Simulation summary

| Formula | Space group | Method | Result |
|---|---|---|---|
| TaZn2In | P4/mmm | DFT (r2SCAN) | avg. Bader charge (Ta) 0.71 e; avg. Bader charge (Zn) -0.27 e; avg. Bader charge (In) -0.18 e |
| monoclinic Cs₂Hg₂ThS₅ | P2/c | r²SCAN+rVV10 | avg. Bader charge (Cs) 0.82 e; avg. Bader charge (Hg) 0.49 e; avg. Bader charge (Th) 2.37 e; avg. Bader charge (S) -1.00 e |
| TaNb4V | P4/mmm | DFT (r2SCAN) | avg. Bader charge (Ta) -0.10 e; avg. Bader charge (Nb) -0.01 e; avg. Bader charge (V) 0.14 e |
| rhombohedral Cr₄SnTe₈ | R3̄m | r²SCAN+rVV10 | avg. Bader charge (Cr) 0.97 e; avg. Bader charge (Sn) 0.84 e; avg. Bader charge (Te) -0.59 e |
| graftonite ferrous phosphate | - | r²SCAN+U | avg. Bader charge (Fe) 1.53 e; avg. Bader charge (P) 3.88 e; avg. Bader charge (O) -1.54 e |
| tetragonal VRuIr₆ | P4/mmm | DFT (r2SCAN) | avg. Bader charge (V) 1.38 e; avg. Bader charge (Ru) 0.38 e; avg. Bader charge (Ir) -0.29 e |
| UZr4N5 | I4/m | DFT (r2SCAN) | avg. Bader charge (U) 1.94 e; avg. Bader charge (Zr) 1.91 e; avg. Bader charge (N) -1.91 e |
| YBi2SbO8 | Cmmm | DFT (r2SCAN) | avg. Bader charge (Y) 2.30 e; avg. Bader charge (Bi) 2.28 e; avg. Bader charge (Sb) 3.04 e; avg. Bader charge (O) -1.24 e |
| monoclinic Ba₂CaFeV₂F₁₄ | C2/c | r²SCAN+U | avg. Bader charge (Ba) 1.77 e; avg. Bader charge (Ca) 1.70 e; avg. Bader charge (Fe) 1.61 e; avg. Bader charge (V) 2.11 e; avg. Bader charge (F) -0.79 e |
| Pd5Pt6Bi | Immm | DFT (r2SCAN) | avg. Bader charge (Pd) 0.08 e; avg. Bader charge (Pt) -0.23 e; avg. Bader charge (Bi) 0.97 e |
| monoclinic AlPoI | P2₁/c | r²SCAN+rVV10 | avg. Bader charge (Al) 1.88 e; avg. Bader charge (Po) -1.14 e; avg. Bader charge (I) -0.74 e |
| hexagonal Ti₄N₃S | P6₃/mmc | DFT (r2SCAN) | avg. Bader charge (Ti) 1.72 e; avg. Bader charge (N) -1.85 e; avg. Bader charge (S) -1.33 e |
| cubic NbWMoCr | F4̄3m | DFT (r2SCAN) | avg. Bader charge (Nb) 0.71 e; avg. Bader charge (W) -0.46 e; avg. Bader charge (Mo) -0.34 e; avg. Bader charge (Cr) 0.10 e |
| tetragonal Ta₅Nb₄Rh | P4/mmm | DFT (r2SCAN) | avg. Bader charge (Ta) 0.17 e; avg. Bader charge (Nb) 0.12 e; avg. Bader charge (Rh) -1.32 e |
| triclinic La₇C₃I₁₀ | P1̄ | r²SCAN+rVV10 | avg. Bader charge (La) 1.61 e; avg. Bader charge (C) -1.40 e; avg. Bader charge (I) -0.70 e |
| triclinic Sr₂PbSi₃O₉ | P1̄ | DFT (r2SCAN) | avg. Bader charge (Sr) 1.67 e; avg. Bader charge (Pb) 1.43 e; avg. Bader charge (Si) 3.31 e; avg. Bader charge (O) -1.63 e |